| Formula | Symmetry | System | Functional | Result |
|---|---|---|---|---|
| Ti2AlSi3 | Amm2 | (111) surface | DFT-r2SCAN | surface energy 1.84 J/m² |
| ZnGeTeO₆ | P321, No. 150 | - | DD-r2SCANH with spin-orbit coupling | computed band gap 4.92 eV |